Calculated properties

(101) facet of anatase TiO2, fluorinated with 10.3 F per nm², ligand transfer F* + TiCl4 → Cl* + TiFCl3, which hands Cl to a top Ti atom (originally bonded to 4 O and 2 F), surface unit cell of 1.16 nm² | r2SCAN+rVV10 | chlorine-titanium distance in the transition-state geometry, for the bond that forms: 2.34 Å | titanium-fluorine distance in the transition-state geometry, for the bond that forms: 1.81 Å | r(Ti-Cl) at the TS, bond broken: 2.76 Å | r(F-Ti) at the TS, bond broken: 2.60 Å | lower bound on the magnitude of the transition-state imaginary frequency: 75 cm-1